Simulation summary

Calculations on TiNbAl (space group P63/mmc) with RPA@r²SCAN yield an energy of formation of -0.34 eV/atom.
With r2SCAN, we obtain for orthorhombic Ba8Sb3As (space group Amm2) a mean distance from Sb to its 9 nearest neighbours of 3.692 Å.